| Compound | Symmetry | Case | Theory | Remark | Result |
|---|---|---|---|---|---|
| gas-phase reaction Co(triaz)2 → Co(triaz) + triaz | - | triaz: 1,3-diisopropyltriazenido | a collision-limit estimate on ωB97M-V//PBE0-D3(BJ) | not checked against measurements; a ground state's spin is unsure | log10 k∞ (s⁻¹), upper bound, 200 °C -22.7; log10 k∞ (s⁻¹), upper bound, 300 °C -15.3; log10 k∞ (s⁻¹), upper bound, 400 °C -10.0 |
| Hf in place of Zr at the 180° domain wall on (110) in polar orthorhombic (Pca21) Hf0.5Zr0.5O2 | - | with the tetragonal pattern reversed and the polar layers in register, cations ordered in planes that alternate along c, charge 0, defect at (0, 0.5, 0.5) of the non-polar parent's cell, one defect per 74 Å² of wall | HSE06 on r2SCAN+rVV10 geometries | not checked against measurements | binding energy of the defect to the domain wall, positive for attraction 0.006 eV; magnitude of ΔE between the domains on either side of the wall 0.002 eV |
| gaseous ZrEtCl3 | - | name: trichloro(ethyl)zirconium | PBE0-D3(BJ)//ωB97X-D3(BJ) | not checked against measurements | VIE 9.66 eV; AIE 8.83 eV; EA_v 0.65 eV; adiabatic electron affinity EA_ad 1.15 eV; first VDE of the corresponding monoanion 1.77 eV |
| 3C-Ag | - | diffusion of Ag-site Au via Ag vacancies, path: the lowest for long-range travel | r2SCAN meta-GGA | a rival form or path lies close; the same calculation in PBEsol missed its lab check | lowest principal component of the activation elastic dipole tensor, transition state minus the orientation average of the ground state (positive if the crystal expands) 0.3 eV; ΔP2 (ΔP1 ≤ ΔP2 ≤ ΔP3), principal values of the saddle-point elastic dipole minus the orientation-averaged ground-state dipole, positive = expansive 0.5 eV; highest principal value of the activation elastic dipole tensor (saddle point minus orientation-averaged ground state, positive for expansion) 5.7 eV |
| subsurface interstitial F under the Al(111) surface | - | 2.0 F atoms/nm², most stable site up to 2.15 Å deep | r2SCAN+rVV10 on rescaled rev-vdW-DF2 geometries | the same calculation in rev-vdW-DF2 missed its lab check on pure metals | reaction energy for HF(g) → F(absorbed) + ½ H₂(g) (negative if exothermic) 0.24 eV |
| initially bare GaN(10-10), after adsorbing 2.0 HCl per nm² | - | 0.99 nm² cell | r2SCAN+rVV10 | from a provisional projection | ICOHP_avg,before of retained N–Ga back bonds for surface N that ends up bonded to 1 added H -7.05 eV; mean ICOHP of the intact N–Ga back bonds after modification, for surface N bonded to 1 added H -5.63 eV |
| ligand exchange between [Hf(OH)₆]²⁻ and C₂H₅NO₂ in water (yielding [Hf(C₂H₄NO₂)(OH)₅]²⁻ + H₂O) | - | ligand, in any protonation state: glycinate | ωB97M-V/C-PCM//B3LYP-D4 with no outer waters | not checked against measurements, and ωB97M-V/SMD's mean absolute error on binding constants is 8.1 log units | log Keq at 25 °C 7.3 |
| non-crystalline SiO₂ with 4.1 surface OH groups per square nanometer | - | reaction iPrOH → OiPr* + H* (by O-H scission, opening one of the surface's Si-O bonds; iPrOH = isopropanol), simulation cell cross-section 1.45 nm² | ωB97M-V//r2SCAN+rVV10 | not checked against measurements; one patch of a glass that a learned potential made; the slab has a lower form | reaction energy with the products still adsorbed, referenced to the separated reactants -0.86 eV |
| the reaction Mo((CH3)3CN)2Cl2* + Al(CH3)2* → Mo((CH3)3CN)2Cl* + Al(CH3)2Cl* on Mo(110) | - | - | RPBE//rev-vdW-DF2 | this method puts whole depositions too far uphill | energy change of the surface reaction, each species adsorbed on its own 0.40 eV |
| cyclo[C(CHCH₂)CHCHCHCH]* + O* → cyclo[C(CHCH)CHCHCHCH]* + OH* on Ir(111) | - | - | rev-vdW-DF2 | this method missed its lab check | ΔE‡ from the separately adsorbed reactants 1.54 eV |
| H-passivated Si(001)-(2×1) with one Ge atom immediately below the reaction site | - | reaction SiCl2(g) + H* → SiHCl2* (insertion in a surface bond) at a surface Si atom, periodic surface cell, 2.36 nm² | r2SCAN+rVV10 | not checked against measurements | adsorption energy before reaction (negative if bound) -0.63 eV; reaction energy ΔE, separated reactants → product -2.01 eV |
| gas-phase dissociation ZrCpCl2 → ZrCpCl + Cl | - | - | CCSD(T)//ωB97X-D3(BJ) | not checked against measurements | bond cleavage energy at 0 K 5.14 eV |
| gas-phase reaction Ru(EtCp)(dmpd) + Si(OH)(NH2)3 → Ru(OSi(NH2)3)(EtCp) + Hdmpd | - | second reactant: a molecular model of a silanol on nitride; surface modeled: silicon nitride; Hdmpd: 2,4-dimethyl-1,3-pentadiene, dmpd: 2,4-dimethylpentadienyl | r2SCAN-D4//ωB97X-D3(BJ) | not checked against measurements; the saddle lies below the separated products; part of the path wasn't followed, so the barrier may be higher | enthalpy barrier at 298 K with respect to the free reactants on the singlet potential energy surface 51.6 kJ mol⁻¹ |
| HfO₂ | Pca2₁ | O-O pair (Oᵢ–Oᵢ), energetically preferred configuration in each charge state | DD-r2SCAN | not checked against measurements | charge-state -2 relaxation volume, Fermi level pinned to the valence band edge 14.0 Å³; ΔV_rel (q = -2, EF = EC) 10.4 Å³; slope of defect formation energy vs. (001) biaxial tensile strain, charge state -2, Fermi level at VBM -66 meV/%; formation energy change per unit tensile strain under [100] uniaxial stress, q = -2, EF at the valence band maximum 23 meV/% |
| slab model of the monoclinic Hf₀.₅Zr₀.₅O₂ (010) surface (P21/c, free-standing, 6 cation layers) | - | Hf/Zr alternating plane by plane, after adsorption of 3 H₂O per side per 27 Å² cell | LDA on r2SCAN+rVV10 geometries | not checked against measurements; some molecules are loosely bound and turn easily; sensitive to the arrangement of H | absolute vacuum-level difference between the two surfaces 0.08 eV |
| non-crystalline TiO₂ with 4.1 surface OH groups per square nanometer | - | bis(ethylcyclopentadienyl)ruthenium adsorbed on a full inhibitor layer of 3-hexyne (bound by hexyne + H* → C6H11*; 2.7 per nm²), less one molecule per cell,, simulation cell cross-section 1.46 nm² | transition-state theory on rev-vdW-DF2//r2SCAN+rVV10 | not checked against measurements; one patch of a glass that a learned potential made; with estimated vibrations | Arrhenius activation energy Ea,des for desorption of the intact molecule, T = 250 °C 0.84 eV; log10(k_des/s⁻¹) for molecular desorption at 150 °C 8.2; log10(k_des/s⁻¹) for molecular desorption at 250 °C 10.2; log10(k_des/s⁻¹) for molecular desorption at 350 °C 11.4 |